Compound	Space group	System	Method	Remark	Result
silver(I) metaphosphate	P2_1/c	(001) facet, Ag termination above O	r2SCAN	-	outward shift δz of outer Ag atoms with respect to mid-slab -0.59 Å
Na2Te2O5	C2/c	C on O's site, site 8f at 0.15 0.5 0.25	r2SCAN with HSE06 band edges	further charges may be stable	(4+/3+) defect level above the top of the valence band 0.07 eV; (4+/3+) defect level below the bottom of the conduction band 4.02 eV; (3+/2+) defect level above the top of the valence band 0.39 eV; (3+/2+) defect level below the bottom of the conduction band 3.70 eV; (2+/0) defect level above the top of the valence band 2.63 eV; (2+/0) defect level below the bottom of the conduction band 1.46 eV
tetradymite (Bi2Te2S)	-	Bi-site Ce, in the growth regime where the defect forms most readily	r2SCAN+rVV10 with HSE06 band edges	further charges may be stable	defect formation energy E^f for a mid-gap Fermi level 0.96 eV
YSc2N3	P-3m1	interstitial Sc	r2SCAN with HSE06 band edges	further charges may be stable	(3+/2+) defect level above the top of the valence band 0.90 eV; (3+/2+) defect level below the bottom of the conduction band 0.01 eV; (2+/1+) defect level above the top of the valence band 0.91 eV; (2+/1+) defect level below the bottom of the conduction band 0.00 eV; (1+/0) defect level above the top of the valence band 0.91 eV; (1+/0) defect level below the bottom of the conduction band 0.00 eV
BaSrZn2O2Se2	P3m1	(10-10) surface, ending in half a plane of Zn2O2 over SrSe, from the bulk band edges	HSE06	-	VBM depth below vacuum 5.32 eV
InAlO3	P6_3/mmc	Va_Al, in the growth that favours it most	r2SCAN with HSE06 band edges	further charges may be stable	E_f(q = -3, E_F = E_VBM) 11.63 eV
La3NbO7	Cmcm	La vacancy migration, ion charge: 3, path: the easiest	HSE06 on a learned potential's paths	-	migration barrier 1.74 eV
CaAuAl	Pnma	(100) facet, Ca termination above Al	r2SCAN	-	vacuum work function 2.66 eV